| formula | symmetry | system | theory | remark | result | measured |
|---|---|---|---|---|---|---|
| hexagonal tantalum heminitride | P-31m, No. 162 | - | DFT (r2SCAN) | - | lattice constant a 5.291 Å; lattice constant c 4.930 Å | a = 5.285, c = 4.919 Å (β) |
| BaHOBr | Pnma, No. 62 | - | DFT (r2SCAN) | - | volume 21.9 Å³ per atom | - |
| (100) TaPd2Cu surface | I4/mmm, No. 139 | thickness t = 5.8 Å | r2SCAN+SOC | - | density of states within about 0.2 eV of the Fermi level 1.102 states/eV per atom | - |
| (11-20) HfZrCTe surface | P-3m1, No. 164 | thickness t = 7.0 Å | rev-vdW-DF2 | - | work function 4.17 eV | - |
| Pt5Zn4Ga | P4/mmm, No. 123 | - | DFT (PBEsol) | - | lattice constant a 2.834 Å; lattice constant c 17.52 Å; density 15.41 g/cm³; mean distance to the nearest neighbour 2.646 Å; shortest distance between two atoms 2.642 Å | - |
| Fe4CoPt2Ni | P4mm, No. 99 | - | DFT (PBEsol) | - | transverse speed of sound in a polycrystal 2.806 km/s; elastic Debye temperature 405.8 K | - |
| Fe3Pt2Ni3 | P4mm, No. 99 | copper substitutional on iron (next to 6 Fe, 2 Ni and 4 Pt), sublattice concentration 1/12 | DFT (r2SCAN) | - | substitution energy 0.39 eV | - |
| Hf6GeAs2 | P31m, No. 157 | - | mBEEF | - | density of states within about 0.4 eV of the Fermi level 0.445 states/eV per atom | - |
| Rb2LiTiCl6 | P-3m1, No. 164 | - | DFT (r2SCAN) | - | lattice constant a 7.075 Å; lattice constant c 5.983 Å | - |
| Rb7Au5O2 | Immm | N substituting for O, 1 in 4 | DFT (PBEsol) | - | mean distance from the doped site to its nearest neighbour 1.915 Å | - |
| HfNbCrN3 | C2/m, No. 12 | - | DFT (r2SCAN) | not the ground state | volume 10.6 Å³ per atom | - |
| InGa5N5As | Cm, No. 8 | zinc substitutional on gallium (site 2 of 5), sublattice concentration 1/15 | DFT (PBEsol) | doubtful | substitution energy 0.28 eV | - |
| Zn3S2Se | I-4m2, No. 119 | neutral sulfur-on-selenium antisite defect, pure-element reservoirs, 30-atom supercell | DFT (LDA) | doubtful: it includes the strain energy of another functional's geometry | formation energy -0.36 eV | - |
| Sc4Ir2In | R-3m | - | DFT (r2SCAN) | - | density of states within about 0.4 eV of the Fermi level 0.527 states/eV per atom | - |
| RbO8 | P4/mmm, No. 123 | neutral oxygen self-interstitial, 36-atom supercell | r2SCAN+D3(BJ) | doubtful: the cell, or its vacuum, may be too small for this result | largest shift of a host atom 0.799 Å | - |
| TiBr2I | Ama2, No. 40 | - | DFT (LDA) | doubtful: it includes the strain energy of another functional's geometry | formation energy -1.45 eV per atom | - |
| ZrSiO4 | I41/amd | Mg substituting for Si, 1 in 6 | DFT (r2SCAN) | - | net spin moment of the cell 1.999 μB; largest spin moment on one atom 0.294 μB | - |
| La3TiSb5 | P6_3/mcm, No. 193 | - | DFT (PBEsol) | - | density of states within about 0.4 eV of the Fermi level 0.390 states/eV per atom | - |
| In4AlAs4Sb | Cm | - | r2SCAN-L | doubtful: the gap is so narrow that the bands may be crossed or inverted | computed band gap 0.07 eV | - |
| Ba2LaAcO4I2 | Amm2, No. 38 | - | DFT (r2SCAN) | doubtful | mean electron effective mass 1.45 electron masses | - |
| zinc aluminate spinel | - | selenium substitutional on zinc, sublattice concentration 1/4 | hybrid DFT (HSE06) | - | computed widest gap near the Fermi level 3.326 eV; computed gap between filled and empty levels 3.326 eV | - |
| (11-20) TiTa6Nb2 surface | P-3m1, No. 164 | thickness t = 9.2 Å | HSEsol | - | work function 4.97 eV | - |
| ordered Na0.75Li0.25PoSeS | C222, No. 21 | - | DFT (PBEsol) | - | computed band gap 0.00 eV | - |
| Y2PTe | Cmcm, No. 63 | - | DFT (r2SCAN) | - | density of states within about 0.4 eV of the Fermi level 0.381 states/eV per atom | - |